When W(100) (Im-3m) with an YCo₅(11-21) (P6/mmm) overlayer is calculated with r2SCAN+rVV10, the work per unit area to separate the interface into two free surfaces is 5.23 J m-2, the shortest interfacial contact distance is 2.34 Å and the contact potential difference Φ(YCo₅) − Φ(W) is -0.42 eV.